Calculated properties

Ca3AsP2 [P-62m] was studied in r2SCAN+rVV10, where its magnetic moment equals 0.00 Bohr magnetons per atom.
KIrS2 [R-3m] was studied in DFT-r2SCAN, where its magnetic moment equals 0.00 Bohr magnetons per atom.
Cs4RuO4 [C2/m] was studied in DFT-r2SCAN (remark: the magnetic order is undecided), where its magnetic moment equals 0.00 Bohr magnetons per atom.
Within r2SCAN+U, Cu16Mg7VO32 [Cm] (remark: the magnetic order is undecided) is found to have a magnetic moment of 0.05 Bohr magnetons per atom.
Hg5In2Se8 [I-4m2] was studied in r2SCAN+rVV10, where its magnetic moment equals 0.00 Bohr magnetons per atom.
Within DFT-r2SCAN, Co2Pd4As3 [Amm2] is found to have a magnetic moment of 0.00 Bohr magnetons per atom.
Pd17In4Se4 [I4/m] was studied in DFT-r2SCAN, where its magnetic moment equals 0.00 Bohr magnetons per atom.
Within r2SCAN+rVV10, ZnH6C5O4 [P2/c] is found to have a magnetic moment of 0.00 Bohr magnetons per atom.
Within DFT-HSE06, Y5ScN6 [C2/m] is found to have a magnetic moment of 0.00 Bohr magnetons per atom.
Si4TeS3 [Pmn21] was studied in r2SCAN+rVV10, where its magnetic moment equals 0.00 Bohr magnetons per atom.
Within DFT-r2SCAN, Nd4Cu2O7 [C2/m] (remark: 4f moments left out) is found to have a magnetic moment of 0.00 Bohr magnetons per atom.
Within DFT-r2SCAN, MgPd2 [Pnma] is found to have a magnetic moment of 0.00 Bohr magnetons per atom.
Within DFT-r2SCAN, Ca4AuZn3 [P4/mmm] is found to have a magnetic moment of 0.00 Bohr magnetons per atom.
HgGa4Sb4Te [R3m] was studied in HSE06+D3, where its magnetic moment equals 0.00 Bohr magnetons per atom.
Within HSEsol, TeO2 [P212121] is found to have a magnetic moment of 0.00 Bohr magnetons per atom.
Within DFT-r2SCAN, SrP3 [C2/m] is found to have a magnetic moment of 0.00 Bohr magnetons per atom.